Calculated properties

## CuInSn (Cm)
LDA results
average distance from the Cu site to its 8 nearest neighbors: 2.708 Å